According to r²SCAN+rVV10, the (01-12) surface of Sm2(CN2)3 (space group R-3c) has a γ<sub>surf</sub> of 0.59 J/m^2.

At the r²SCAN+rVV10 level, Tl<sub>2</sub>Cu<sub>2</sub>SnTe<sub>4</sub> (120) (space group Fmm2) shows a γ<sub>surf</sub> of 0.39 J/m^2.

At the r²SCAN+rVV10 level, the (211) surface of MgNiIr (space group Imma) shows a γ<sub>surf</sub> of 2.17 J/m^2.

At the r²SCAN level, the (110) surface of BaLaAlO4 (space group P212121) shows a γ<sub>surf</sub> of 1.17 J/m^2.

At the r²SCAN level, Al<sub>32</sub>Sb<sub>16</sub>P<sub>15</sub>N (102) (space group I-4) shows a γ<sub>surf</sub> of 0.78 J/m^2.

According to r²SCAN, perovskite bismuth indate (310) (space group Pna2<sub>1</sub>) has a γ<sub>surf</sub> of 0.85 J/m^2.

At the r²SCAN level, NaSr<sub>17</sub>Cu<sub>18</sub>P<sub>18</sub> (10-11) (space group P-3m1) shows a γ<sub>surf</sub> of 1.03 J/m^2.

At the r²SCAN level, NdMgGa (20-21) (space group P-62m) shows a γ<sub>surf</sub> of 1.16 J/m^2.

At the r²SCAN+rVV10 level, the (10-11) surface of LiReO3 (space group R3c) shows a γ<sub>surf</sub> of 1.43 J/m^2.

At the r²SCAN level, the (100) surface of MnGa2 (space group P4/mmm) shows a γ<sub>surf</sub> of 1.16 J/m^2.

At the r²SCAN+rVV10 level, the (112) facet of stephanite (Ag<sub>5</sub>SbS<sub>4</sub>) shows a γ<sub>surf</sub> of 0.53 J/m^2.

At the r²SCAN+rVV10 level, the (10-10) surface of Zr2InN (space group P63/mmc) shows a γ<sub>surf</sub> of 1.71 J/m^2.

At the r²SCAN level, the (20-21) surface of Ti2AlN (space group P63/mmc) shows a γ<sub>surf</sub> of 2.00 J/m^2.

According to r²SCAN, the (100) Al2GaInO6 surface (space group Cm) has a γ<sub>surf</sub> of 0.67 J/m^2.

At the r²SCAN level, V<sub>20</sub>PtSi<sub>4</sub>C<sub>7</sub> (131) (space group Cmm2) shows a γ<sub>surf</sub> of 2.69 J/m^2.

At the r²SCAN level, Ba<sub>3</sub>InN (010) (space group C2/m) shows a γ<sub>surf</sub> of 0.44 J/m^2.

At the r²SCAN level, Ti<sub>11</sub>Se<sub>4</sub> (001) (space group C2/m) shows a γ<sub>surf</sub> of 1.25 J/m^2.

According to r²SCAN, Hf<sub>3</sub>Ge<sub>2</sub> (210) (space group P4/mbm) has a γ<sub>surf</sub> of 2.12 J/m^2.

According to r²SCAN, CrNi<sub>15</sub>Si<sub>24</sub> (0001) (space group P3m1) has a γ<sub>surf</sub> of 1.74 J/m^2.

According to r²SCAN, Sc<sub>2</sub>CuSb<sub>4</sub> (110) (space group P-4m2) has a γ<sub>surf</sub> of 0.66 J/m^2.

According to r²SCAN, arsenopyrite-type FeAsTe (100) (nonmagnetic calculation) has a γ<sub>surf</sub> of 0.82 J/m^2.

At the r²SCAN level, LaPm<sub>2</sub>Si<sub>4</sub> (100) (space group Immm) shows a γ<sub>surf</sub> of 1.00 J/m^2.

At the r²SCAN level, LiPdBi (110) (space group I4mm) shows a γ<sub>surf</sub> of 0.39 J/m^2.

According to r²SCAN, the (10-14) surface of Ca7PbZr8(BO3)16 (space group R-3) has a γ<sub>surf</sub> of 0.92 J/m^2.

At the r²SCAN level, Ba<sub>3</sub>O<sub>2</sub>Br (100) (space group P2<sub>1</sub>/m) shows a γ<sub>surf</sub> of 0.24 J/m^2.

At the r²SCAN level, Zn<sub>2</sub>SnSiN<sub>4</sub> (210) (space group Pc) (remark: may be polar) shows a γ<sub>surf</sub> of 1.86 J/m^2.

According to r²SCAN+rVV10, Mg<sub>4</sub>CdTe<sub>5</sub> (10-10) (space group P3m1) has a γ<sub>surf</sub> of 0.41 J/m^2.

According to r²SCAN, Ba<sub>5</sub>Ga<sub>6</sub>O<sub>14</sub> (221) (space group Cmc2<sub>1</sub>) has a γ<sub>surf</sub> of 0.87 J/m^2.

According to r²SCAN+rVV10, the (110) surface of cubic perovskite KBiO3 (space group Pm-3m) has a γ<sub>surf</sub> of 1.10 J/m^2.

According to r²SCAN+rVV10, GaZr<sub>3</sub>N<sub>4</sub> (110) (space group Pm-3m) has a γ<sub>surf</sub> of 1.23 J/m^2.

At the r²SCAN level, LiLa<sub>12</sub>Ag<sub>3</sub>Ge<sub>4</sub>S<sub>28</sub> (10-12) (space group P3) (remark: may be polar) shows a γ<sub>surf</sub> of 0.75 J/m^2.

According to r²SCAN+rVV10, the (210) surface of InAl3As4 (space group P-43m) has a γ<sub>surf</sub> of 1.08 J/m^2.